{"formula": "Mo3Co4Sn2", "sg": "P-3m1", "xc": "DFT (r2SCAN)", "volume per atom [Å³ per atom]": 14}
{"formula": "Ba1 Li2 Nb2 O7", "sg": "#139", "xc": "SCAN", "volume per atom [Å³ per atom]": 12}
{"formula": "Co2 Fe3 Pd2", "sg": "#44", "xc": "hybrid DFT (HSE06)", "calculated band gap [eV]": 0.0}
{"formula": "Hf1 Ni4 Zr1", "sg": "#164", "xc": "HISS", "mean density of states in a window of roughly ±0.4 eV centred on EF [states/eV per atom]": 0.502}
{"formula": "Be1 Hg2 Mg1 Te4", "sg": "#156", "xc": "DFT (PBEsol)", "density [g/cm³]": 6.295, "⟨dNN⟩ [Å]": 2.669, "unit-cell parameter a [Å]": 4.425, "cell length c [Å]": 14.70, "⟨dNN⟩ (Hg site, 4-fold coordination) [Å]": 2.784}
{"formula": "Cu1 O2 Pb1", "sg": "#65", "xc": "DFT (r2SCAN)", "remark": "without LO-TO splitting", "highest-frequency Γ mode without LO–TO splitting [cm^-1]": 510}
{"formula": "As2 P1 Sc4 Se1", "sg": "#123", "xc": "MS-PBEl", "mean density of states in a window of roughly ±0.2 eV centred on EF [states/eV per atom]": 0.214}
{"formula": "C17H10N5O8Te4", "sg": "#2", "xc": "HSE06+D3(BJ)", "remark": "doubtful: the cell isn't fully relaxed; without LO-TO splitting", "highest-frequency Γ mode without LO–TO splitting [cm^-1]": 3347}